Computed values

We ran DFT (PBEsol) on tetragonal TaTiW2 (P4/mmm, tetragonal) and found that its DOS near EF (about ±0.4 eV) is 1.145 states/eV per atom and its E − E(Fm-3m ordering) is 13.71 meV atom⁻¹.